Calculated properties

DFT (LDA) gives TaAu (space group P4/mmm) (on the lattice of TaPt) a DOS within ~0.2 eV of E_F of 0.702 states/eV per atom and an average Fermi velocity of 6.218 10⁵ m/s.
HISS gives trigonal ZrW₂Mo₂C₅ (space group P3m1, #156) (constrained to the TaW₂Mo₂C₅ lattice) a DOS within ~0.2 eV of E_F of 0.272 states/eV per atom.
PBEsol+SOC predicts that cubic ScZrCo₄ (space group F4̄3m, #216) has a DOS within ~0.2 eV of E_F of 1.093 states/eV per atom.
hybrid DFT (HSE06) gives tetragonal AuCuIn₄ (space group P4/mmm, #123) (+1% biaxial strain in (110), no Poisson relaxation) a DOS within ~0.2 eV of E_F of 0.303 states/eV per atom, an energy relative to the unstrained structure of 2.132 meV per atom and a ⟨σ_∥⟩ (tension positive) of 1.435 GPa.
WC gives B2 nickel monoaluminide a DOS within ~0.2 eV of E_F of 0.414 states/eV per atom and an average Fermi velocity of 6.996 10⁵ m/s.
DFT-PBEsol gives Ti2W3CN4 (space group P3m1) a DOS within ~0.2 eV of E_F of 0.392 states/eV per atom, a polycrystalline shear modulus in the Voigt-Reuss-Hill approximation of 229.9 GPa, an isotropic Young's modulus in the Voigt–Reuss–Hill (VRH) scheme of 565.8 GPa, a C11 of 665.1 GPa, a C12 of 195.4 GPa and a C13 of 157.2 GPa.
r2SCAN+SOC gives hexagonal Ru₂Ir (space group P6̄m2, #187) a DOS within ~0.2 eV of E_F of 0.779 states/eV per atom.
DFT-PBEsol gives Mo2PtRh (space group Cmmm) a DOS within ~0.2 eV of E_F of 0.738 states/eV per atom, an average Fermi velocity of 4.619 10⁵ m/s, a polycrystalline shear modulus in the Voigt-Reuss-Hill approximation of 167.6 GPa, an isotropic Young's modulus in the Voigt–Reuss–Hill (VRH) scheme of 424.3 GPa, an isotropically averaged Drude plasma energy of 6.672 eV and a direction-averaged resistivity scaling figure of merit (ρ_0λ) of 7.232 10⁻¹⁶ Ω m².